Computed values

With HSE06, we obtain for Rb2Cr3MoF12 (#12) a maximum absolute site-projected moment within Cr spheres of 3.12 Bohr magnetons and a maximum absolute site-projected moment within Mo spheres of 1.69 Bohr magnetons.
With r²SCAN, we obtain for ordered Ga0.625Al0.375 (#12) a stiffness coefficient c46 of 2.7 GPa.
Calculations on MnCoRh2 (#123) with r²SCAN yield an average volume per atom of 13.6 Å³ per atom.
With r²SCAN+rVV10 shifted to the HSE06 gap, we obtain for CsAuTe (#51) a refractive index at 589 nm for light polarized along a of 3.22, a refractive index n along [010] at λ = 589 nm of 2.16 and a refractive index for 589 nm light polarised parallel to the c-axis of 2.92.
With r²SCAN, we obtain for Ni8CuB2 (C2/m) a heat of formation of -0.07 eV/atom.
With r²SCAN, we obtain for NaYO2 (#15) a Pugh ratio (K/G) of 1.57, a longitudinal wave velocity of 6.53 km s⁻¹, a sound velocity vT (shear mode) of 3.83 km s⁻¹, an average sound speed v_avg of 4.25 km s⁻¹, a Debye temp. of 530 K and a minimum phonon thermal conductivity of 1.4 W/mK.
Calculations on Zr2TiC2 (#12) with r²SCAN yield a L* value of 69, a redness (a*) of 0.00, a CIELAB b* (+ yellow, − blue) of -2 and a CIELAB chroma of 2.
Calculations on K3WF7 (#8) with r²SCAN+U yield a conduction-band effective mass of 0.66 mₑ.